With SevenNet-l3i5 (machine-learned potential), we obtain for SnHf2GeO8 (space group P2) a volume of 11.6 Å³ per atom.
Calculations on Pb2ZrTiO6 (PZT 50/50) (space group #99) with LDA+U yield a volume of 13.2 Å³ per atom.